Simulation summary

Task: estimate the a mean-field microkinetic model on optB88-vdW//rev-vdW-DF2 (worse than guessing on published processes) result for thermal ALD of Rh on Rh(211) from [RhCl(CO)2]2, then O2, then H2 (doses: 10 Pa for 2 s then 100 Pa for 10 s then 100 Pa for 10 s, with 5 s purges) (remark: this model missed its lab check; every site acts as a step edge in the model; the model has no sink for the precursor's carbon, so any that stays limits growth).
Answer: lower limit of the ALD temperature window (scanned from 50 to 400 °C) 50 °C

Task: estimate the a mean-field microkinetic model on rev-vdW-DF2 (worse than guessing on published processes) result for thermal ALD of Ru on Ru(0001) from Ru(EtCp)(dmpd), then O3 (doses: 10 Pa for 2 s then 100 Pa for 10 s, with 5 s purges, dmpd: 2,4-dimethylpentadienyl) (remark: this model missed its lab check; the model has no sink for the precursor's carbon, so any that stays limits growth; rests on which adsorbates are assumed to crowd each other; the precursor may go on decomposing, so the real window may end far lower; the film may be impure).
Answer: lower limit of the ALD temperature window (scanned from 50 to 400 °C) 325 °C

Task: estimate the a mean-field microkinetic model on rev-vdW-DF2 (worse than guessing on published processes) result for Ir growth on Ir(111) by thermal ALD with alternating (EtCp)Ir(cod) and N2O pulses (doses: 10 Pa for 2 s then 100 Pa for 10 s, with 5 s purges, cod: 1,5-cyclooctadiene) (remark: this model missed its lab check; the model has no sink for the precursor's carbon, so any that stays limits growth; rests on which adsorbates are assumed to crowd each other; the precursor may go on decomposing, so the real window may end far lower; the film may be impure; near this end, the outcome rests on a by-product's vapour pressure, which is very unsure).
Answer: lower limit of the ALD temperature window (scanned from 50 to 400 °C) 350 °C

Task: estimate the a mean-field microkinetic model on rev-vdW-DF2 (worse than guessing on published processes) result for thermal ALD of NbSi2 on Si-terminated NbSi2(10-12) from NbBr5, then SiH4, then H2 (doses: 10 Pa for 2 s then 100 Pa for 10 s then 100 Pa for 10 s, with 5 s purges) (remark: this model missed its lab check; some by-products' volatility is assumed; whether it grows is reversed if a metal atom can join or leave the film with one halogen; saturation is unsure, as dense layers rebuild the surface; rests on which adsorbates are assumed to crowd each other; the precursor may go on decomposing, so the real window may end far lower; by-products leave only because the model's crowding weakens their binding; near this end, may be a numerical spike; near this end, the outcome rests on a by-product's vapour pressure, which is very unsure).
Answer: lower limit of the ALD temperature window (scanned from 50 to 400 °C) 75 °C and ALD window upper limit (scan range 50–400 °C) 75 °C

Q: What does a mean-field microkinetic model on RPBE//rev-vdW-DF2 (worse than guessing on published processes) give for thermal Mo ALD on Mo(110) (MoCl4/purge/AlH3(N(CH3)3)/purge) (doses: 10 Pa for 2 s then 100 Pa for 10 s, with 5 s purges) (remark: this model missed its lab check; saturation is unsure, as dense layers rebuild the surface)?
A: The lower limit of the ALD temperature window (scanned from 50 to 400 °C) is 50 °C and the ALD window upper limit (scan range 50–400 °C) is 50 °C.

Q: What does a mean-field microkinetic model on optB88-vdW//rev-vdW-DF2 (worse than guessing on published processes) give for the IrF6–purge–SiH3CH3–purge sequence for thermal ALD of IrSi on the Si-terminated IrSi(011) substrate (lattice constants b < a < c) (doses: 10 Pa for 2 s then 100 Pa for 10 s, with 5 s purges) (remark: this model missed its lab check; depends on steps whose barriers are unknown; some by-products' volatility is assumed; saturation is unsure, as dense layers rebuild the surface; a dose's limit may be the assumed depth at some temperatures)?
A: The lower limit of the ALD temperature window (scanned from 50 to 400 °C) is 300 °C and the ALD window upper limit (scan range 50–400 °C) is 300 °C.

Q: What does a mean-field microkinetic model on RPBE//rev-vdW-DF2 (worse than guessing on published processes) give for thermal ALD of RhSi on Si-terminated MnP-type RhSi(011) (axes b < a < c) from [RhCl(PF3)2]2, then SiH2Cl2 (doses: 10 Pa for 2 s then 100 Pa for 10 s, with 5 s purges) (remark: this model missed its lab check; growth from the precursor alone may be false; some by-products' volatility is assumed; saturation is unsure, as dense layers rebuild the surface; a dose's limit may be the assumed depth at some temperatures)?
A: The lower limit of the ALD temperature window (scanned from 50 to 400 °C) is 325 °C and the ALD window upper limit (scan range 50–400 °C) is 400 °C.

Task: estimate the a mean-field microkinetic model on r2SCAN+rVV10//rev-vdW-DF2 (worse than guessing on published processes) result for thermal atomic layer deposition of TaSi2 from TaCl5 followed by Si2H6 on the Si-terminated TaSi2(10-12) surface (doses: 10 Pa for 2 s then 100 Pa for 10 s, with 5 s purges) (remark: this model missed its lab check; some by-products' volatility is assumed; saturation is unsure, as dense layers rebuild the surface; near this end, may be a numerical spike).
Answer: lower limit of the ALD temperature window (scanned from 50 to 400 °C) 325 °C and ALD window upper limit (scan range 50–400 °C) 325 °C

Task: estimate the a mean-field microkinetic model on r2SCAN+rVV10//rev-vdW-DF2 (worse than guessing on published processes) result for thermal ALD of Ni2Si on Ni-terminated δ-Ni2Si(100) (axes b < a < c) from NiCp2, then SiHCl3, then H2 (doses: 10 Pa for 2 s then 100 Pa for 10 s then 100 Pa for 10 s, with 5 s purges) (remark: this model missed its lab check; the model has no sink for the precursor's carbon, so any that stays limits growth; some by-products' volatility is assumed; the window has gaps; near this end, the cycles swing, perhaps falsely, and their mean is taken).
Answer: lower limit of the ALD temperature window (scanned from 50 to 400 °C) 150 °C

Task: estimate the a mean-field microkinetic model on RPBE//rev-vdW-DF2 (worse than guessing on published processes) result for thermal ALD of CoSi on Co/Si-terminated CoSi(100) using Co(CO)3(NO), SiHCl3 and H2 in sequence (doses: 10 Pa for 2 s then 100 Pa for 10 s then 100 Pa for 10 s, with 5 s purges) (remark: this model missed its lab check; growth from the precursor alone may be false; the model has no sink for the precursor's carbon, so any that stays limits growth; saturation is unsure, as dense layers rebuild the surface).
Answer: lower limit of the ALD temperature window (scanned from 50 to 400 °C) 225 °C